Simulation summary

HfZrN2 (space group P-6m2), neutral N vacancy, 48-atom cell by HSE → density of states within about 0.4 eV of the Fermi energy 0.227 states/eV per atom
orthorhombic silver copper sulfide (AgCuS) (space group No. 63) by GGA-PBEsol → calculated ε(lowest unoccupied) − ε(highest occupied) 0.069 eV
cubic CoV7 (space group No. 229), Ti(V) (next to 8 V), site fraction 1/28 by r²SCAN → density of states within about 0.4 eV of the Fermi energy 1.277 states/eV per atom
triclinic Cu2BaRb9Sb4 (space group No. 1), far configuration by r²SCAN (remark: doubtful: the moment doesn't fit the electron count, so bands are partly filled on this k-mesh) → cell spin magnetic moment 1.75 μB, highest spin moment of any atom 0.040 μB
β-lithium iron phosphate, Cr(Fe), site fraction 1/4 by r²SCAN+rVV10 → cell spin magnetic moment 16 μB, highest spin moment of any atom 3.560 μB
tetragonal ScLa2Te2S2 (100) surface (space group No. 139), t_film = 7.2 Å by r²SCAN → nearest-neighbor distance averaged over all atoms 2.741 Å, extent of the slab's atomic coordinates along the surface normal 5.202 Å, separation of the closest pair of atoms 2.407 Å
Hf4CN2 (space group P1) by HSE → calculated E_gap 0.0 eV
trigonal Ru2BaO6 (space group No. 162) by r²SCAN → unit cell dimension a 5.293 Å, unit-cell parameter c 5.481 Å, volumetric mass density 5.438 g cm⁻³, nearest-neighbor distance averaged over all atoms 2.014 Å, separation of the closest pair of atoms 1.930 Å